Calculated properties

According to r2SCAN, Al3AsP2O12 (C2) (remark: doubtful: it includes the strain energy of another functional's geometry) has a ΔHf of -2.68 eV atom⁻¹. At the LDA level, ε-indium monoselenide (remark: doubtful: it includes the strain energy of another functional's geometry) shows a ΔHf of -0.47 eV atom⁻¹. Experiment gives InSe (phase not stated) a formation enthalpy of -120 kJ/mol. At the r2SCAN level, a N atom occupying a C lattice site (next to 6 Ta) in hafnium tantalum carbide HfTa3C4 (Pm-3m) (substituted fraction x = 1/16) shows an electronic density of states near the Fermi level (within about 0.4 eV) of 0.291 states/eV per atom. At the PBEsol level, ZrGeSi4O12 (C222) (remark: doubtful: the cell and its end members may not have kept one structure) shows a formation energy referenced to the C222 phases of ZrSi2O6 and GeSi2O6 of 8.474 meV atom⁻¹.